optPBE-vdW predicts that Au substituting for Pd in TiPd2 (I4/mmm) (1 in 18) has a density of states within about 0.4 eV of the Fermi level of 0.647 states/eV per atom.
GGA-PBEsol gives a neutral Ir vacancy (site 3 of 4) in Sc2ZrIr9 (P4/mmm) (24-atom cell) a density of states within about 0.4 eV of the Fermi level of 0.878 states/eV per atom.
r2SCAN+D3(BJ) gives InAlLa$_4$O (I4mm) a density of states within about 0.4 eV of the Fermi level of 0.742 states/eV per atom and an energy of mixing from La4Al2O and La4In2O in the I4/mmm structure of -3.947 meV/atom.
HSE predicts that a P-on-C substitution (site 3 of 3) in Zr$_2$Hf$_3$C$_3$N$_2$ (Cm) (site fraction 1/9) has a density of states within about 0.4 eV of the Fermi level of 0.195 states/eV per atom.